Calculated properties

formula & system & method & remark & I-H distance at the transition state (a bond that the reaction forms) [Å] & scissile Si–H bond length in the transition structure [Å] \\
\hline
silicon (100) surface in the 2×1 reconstruction with one hydrogen atom at each end of every dimer & etch step (*Si)2(*SiH)SiH + I(g) → (*Si)2(*SiH)Si• + HI(g) (I• taking H), 1.18 nm² cell & r2SCAN+rVV10 & the saddle covers only part of the step & 2.40 & 1.52 \\